{"compound": "AgAl3As2Te2", "space_group": "P-4m2, No. 115", "method": "HSE06", "computed minimum vertical gap between the valence and conduction bands [eV]": 1.67, "bandgap calculated with spin–orbit coupling (SOC) [eV]": 1.51, "calculated density [g/cm3]": 4.63, "signed distance to the hull of all other phases (positive above) [meV/atom]": 33}
{"compound": "TlIn5S7", "space_group": "P2_1/m, No. 11", "method": "r²SCAN+rVV10", "κL along a at 300 K (BTE, r2SCAN) [W/m·K]": 0.71, "b-axis lattice thermal conductivity at 300 K from the Boltzmann transport equation with r2SCAN [W/m·K]": 1.40, "phonon thermal conductivity along the c axis at 300 K from r2SCAN Boltzmann transport calculations [W/m·K]": 0.58, "thermal-conductivity-weighted median phonon mean free path at 300 K from r2SCAN BTE calculations [nm]": 7.9, "Tr(κL)/3 of the isotopically pure material at 300 K (BTE, r2SCAN functional) [W/m·K]": 0.90, "Γ_4ph/Γ_total of heat-carrying phonons at 300 K (r2SCAN, BTE) [%]": 12.1}
{"compound": "La3In2Ga3O12", "space_group": "Ia-3d, No. 230", "method": "r2SCAN", "computed Kane energy parameter of the lowest vertical band-to-band transition [eV]": 0.00}
{"compound": "MoFe2B4", "space_group": "Immm", "method": "r2SCAN", "calculated density [g/cm3]": 7.11, "signed distance to the hull of all other phases (positive above) [meV/atom]": 30, "cohesive energy (E_coh) [eV atom⁻¹]": 5.99, "total density of states (TDOS) at EF [per eV per atom]": 0.31}
{"compound": "Rb5TbO4", "space_group": "Pmmn", "method": "full matrix elements in PBEsol, on HSE06's bands", "electron mobility μe (full matrix elements) [cm²/(V s)]": 34}
{"compound": "LaRhGa4", "space_group": "Pmma, No. 51", "method": "r2SCAN", "net magnetization [μB/atom]": 0.00}
{"compound": "Ba3Si6O9N4", "space_group": "P3, No. 143", "method": "r2SCAN", "calculated density [g/cm3]": 4.18, "signed distance to the hull of all other phases (positive above) [meV/atom]": -14, "cohesive energy (E_coh) [eV atom⁻¹]": 6.22}
{"compound": "Cu2HgSnTeS3", "space_group": "Cm, No. 8", "method": "r2SCAN", "modulus of rigidity [GPa]": 23, "Young's modulus E [GPa]": 61}